{"compound": "K4CuCrS4", "space_group": "I222", "system": "+2% biaxial strain in the (001) plane", "method": "PW91", "density of states N(E) averaged over approximately EF ± 0.2 eV [states/eV per atom]": 0.523, "spin polarization near the Fermi level [%]": 100, "largest atomic spin magnetic moment [μB]": 2.746}